Crystal	Symmetry	Functional	Formation energy [eV/atom]
rhombohedral NaCu4Se3	R-3m	DFT (r2SCAN)	-0.39
monoclinic ditellurium chloride	C2/m	HSEsol	-0.25